First-principles data

| Formula | Case | Functional | Remark | Effective CN of Mg atoms | Maximum Mg displacement from the ideal position [Å] | Maximum O displacement from the ideal position [Å] |
|---|---|---|---|---|---|---|
| SrO in the rock-salt structure with Mg occupying 1 of the 16 Sr sites in the cell | R3m, stress-free | r²SCAN+rVV10 | not checked against measurements | 3 | 0.44 | 0.25 |